Calculated properties

We ran PET-OMat-S (machine-learned potential) on a neutral Se vacancy (VSe) (next to 3 Ta) in hexagonal TaTiSe4 (#187) (24-atom simulation cell, with respect to the elemental phases) (remark: doubtful: it includes the strain energy of another functional's geometry) and found that its energy of formation is 2.5 eV.
When neutral interstitial As (As_i) in hexagonal MoAs (#194) (32-atom simulation cell, Mo-rich chemical potentials) is calculated with DFT-PBE (remark: doubtful: it includes the strain energy of another functional's geometry), the energy of formation is 7.3 eV.
We ran DFT-PBEsol on a neutral Sn vacancy (VSn) in trigonal SnSi2Ge3 (#156) (24-atom simulation cell, with respect to the elemental phases) and found that its energy of formation is 1.8 eV.
When neutral antisite B on the P sublattice (BP) in rhombohedral B2NP (#160) (28-atom simulation cell, with respect to the elemental phases) is calculated with DFT-r2SCAN, the energy of formation is 1.0 eV.
When neutral antisite Pd on the Ga sublattice (PdGa) in cubic LiPdGa2 (#225) (32-atom simulation cell, with respect to the elemental phases) is calculated with DFT-r2SCAN (remark: doubtful: it includes the strain energy of another functional's geometry), the energy of formation is -0.3 eV.
We ran MACE-MPA-0+D3(BJ) (machine-learned potential) on a neutral interstitial H atom (H_i) in tetragonal Ba2GaTaO6 (#123) (30-atom simulation cell, with respect to the elemental phases) and found that its energy of formation is 0.2 eV.
When a neutral Pd vacancy (VPd) in orthorhombic PdSeS (#29) (24-atom simulation cell, with respect to the elemental phases) is calculated with rev-vdW-DF2, the energy of formation is 1.4 eV.
We ran revPBE+D3(BJ) on a neutral Mg vacancy (VMg) (site 2 of 5) in orthorhombic Mg5ZnO6 (#38) (48-atom simulation cell, with respect to the elemental phases) (remark: doubtful: it includes the strain energy of another functional's geometry) and found that its energy of formation is 8.8 eV.
We ran DFT-r2SCAN on neutral antisite Sb on the As sublattice (SbAs) in rhombohedral In4P2AsSb (#160) (32-atom simulation cell, with respect to the elemental phases) (remark: doubtful) and found that its energy of formation is 0.5 eV.
We ran DFT-r2SCAN on a neutral C vacancy in TiNbCN (P4/mmm) (32-atom cell, from the pure elements) (remark: doubtful) and found that its energy of formation is 0.7 eV.
We ran optB88-vdW on a neutral Te vacancy (VTe) (next to 3 Mo) in hexagonal WMoTe4 (#187) (24-atom simulation cell, with respect to the elemental phases) (remark: doubtful: it includes the strain energy of another functional's geometry) and found that its energy of formation is 2.5 eV.
When neutral antisite Te on the Bi sublattice (TeBi) (site 2 of 2) in trigonal SnBi4Te7 (#164) (36-atom simulation cell, with respect to the elemental phases) is calculated with optB88-vdW (remark: doubtful: it includes the strain energy of another functional's geometry), the energy of formation is 1.3 eV.
We ran rev-vdW-DF2 on a neutral Na vacancy (VNa) in hexagonal NaBi3 (#194) (24-atom simulation cell, Bi-rich chemical potentials) (remark: doubtful: it includes the strain energy of another functional's geometry) and found that its energy of formation is 0.4 eV.
When a neutral Sr vacancy (VSr) in rhombohedral SrAg4AsSb (#160) (28-atom simulation cell, with respect to the elemental phases) is calculated with DFT-PBEsol, the energy of formation is 3.3 eV.
When a neutral Si-on-Ge antisite (site 2 of 2) in SnZrGe2Si2N8 (Pm) (28-atom cell, from the pure elements) is calculated with PET-OMat-S (machine-learned potential), the energy of formation is -2.2 eV.
We ran MACE-MPA-0 (machine-learned potential) on a neutral Li vacancy (VLi) in rhombohedral NaLiNb2O6 (#146) (40-atom simulation cell, with respect to the elemental phases) and found that its energy of formation is 4.1 eV.
When neutral antisite Ag on the Sn sublattice (AgSn) in orthorhombic BaAg2SnSe4 (#23) (32-atom simulation cell, with respect to the elemental phases) is calculated with DFT-PBE (remark: doubtful), the energy of formation is 2.6 eV.
When a neutral Se-on-Mo antisite in WMoSe2Te2 (P3m1) (24-atom cell, from the pure elements) is calculated with DFT (LDA) (remark: doubtful: it includes the strain energy of another functional's geometry), the energy of formation is 3.8 eV.
We ran DFT-PBEsol on a neutral Ni vacancy (VNi) in cubic CuNi2O4 (#227) (28-atom simulation cell, with respect to the elemental phases) (remark: doubtful) and found that its energy of formation is 3.0 eV.
We ran DFT-PBEsol on a neutral Sb-on-Al antisite (site 3 of 5) in Ga2Al5As5Sb2 (R3m) (42-atom cell, from the pure elements) and found that its energy of formation is 2.3 eV.
When neutral interstitial Ga (Ga_i) in trigonal Ga2AlP2As (#156) (24-atom simulation cell, with respect to the elemental phases) is calculated with r²SCAN+D3(BJ) (remark: doubtful: it includes the strain energy of another functional's geometry), the energy of formation is 3.8 eV.
When neutral antisite As on the Al sublattice (AsAl) in monoclinic GaAl2As3 (#12) (30-atom simulation cell, with respect to the elemental phases) is calculated with DFT-PBEsol, the energy of formation is 0.7 eV.
When a neutral Hf vacancy in BaHfFe2Si2 (P4mm) (24-atom cell, from the pure elements) is calculated with MACE-MPA-0 (machine-learned potential), the energy of formation is 2.3 eV.
When a neutral Rb vacancy (VRb) in cubic CsRb3H4 (#221) (32-atom simulation cell, with respect to the elemental phases) is calculated with DFT-PBE (remark: doubtful: it includes the strain energy of another functional's geometry), the energy of formation is 2.8 eV.